Simulation summary

| formula | space group | system | method | frequency of the highest optical mode at Γ in the computed cell [1/cm] |
|---|---|---|---|---|
| SbAsS2I2 | #26 | SL with (m, n) = (2, 2) | PET-OMat-S+D3(BJ) (machine-learned potential) | 353.8 |
| ordered Pt3Sb0.5As0.5 | #107 | SL with (m, n) = (1, 1) | PET-OMat-S (machine-learned potential) | 169.7 |